1. La2AgSi3 (11-20) surface (P-6m2), 8.4 Å thin film: r²SCAN (remark: doubtful) DOS within ~0.2 eV of EF 0.613 states/eV per atom
2. Cu5Al2Si (100) surface (I4/mmm), 3.8 Å thin film: GGA-PBEsol DOS within ~0.2 eV of EF 0.456 states/eV per atom
3. Ag5Al4 (110) surface (I4/mmm), 12.3 Å thin film: vdW-DF3-opt1 (remark: doubtful) DOS within ~0.2 eV of EF 0.317 states/eV per atom
4. Gd2CoAl4Ge2 (I4/mmm): GGA-PBEsol DOS within ~0.2 eV of EF 0.342 states/eV per atom, near-EF spin polarization -27.04 %, highest spin magnetic moment among all atomic sites 6.986 Bohr magnetons
5. Ag2AlTe3 (010) surface (Cc), 6.6 Å thin film: GGA-PBEsol DOS within ~0.2 eV of EF 0.776 states/eV per atom
6. Nb5Se4 (I4/m), (110) surface, 7.0 Å film: HSE (remark: doubtful: the average over energy may be far from the value at the Fermi level itself, and can even change the other way) DOS within ~0.2 eV of EF 0.486 states/eV per atom
7. monoclinic WP2 (010) surface, 6.3 Å thin film: GGA-PBEsol DOS within ~0.2 eV of EF 0.580 states/eV per atom
8. Ba3Ca (P-6m2), (11-20) surface, 4.2 Å film: r²SCAN (remark: doubtful: a label or description may not fit the structure that was computed) DOS within ~0.2 eV of EF 2.094 states/eV per atom
9. Ta3VW4 (P4/mmm), (110) surface, 4.5 Å film: HSE (remark: doubtful) DOS within ~0.2 eV of EF 0.887 states/eV per atom
10. WIr3 (Pmmn): r²SCAN+SOC DOS within ~0.2 eV of EF 0.577 states/eV per atom
11. Ti4AuAsN2 (P-6m2), (11-20) surface, 4.6 Å film: rev-vdW-DF2 DOS within ~0.2 eV of EF 0.632 states/eV per atom
12. Mg4IrCu2 (0001) surface (R-3m), 21.1 Å thin film: LDA DOS within ~0.2 eV of EF 0.505 states/eV per atom
13. Au3Ag2Sn3 (10-11) surface (P6_3/mcm), 11.2 Å thin film: WC DOS within ~0.2 eV of EF 0.347 states/eV per atom
14. ZrRhAs (10-10) surface (P-62m), 11.5 Å thin film: GGA-PBEsol (remark: doubtful: the cell's symmetry or starting geometry may have kept it from a lower structure) DOS within ~0.2 eV of EF 0.682 states/eV per atom
15. AuAgSb (F-43m): optB88-vdW DOS within ~0.2 eV of EF 0.344 states/eV per atom, ⟨vF⟩ 9.404 10⁵ m/s
16. In3PAs2 (10-10) surface (P-3m1), 13.7 Å thin film: GGA-PBEsol DOS within ~0.2 eV of EF 0.512 states/eV per atom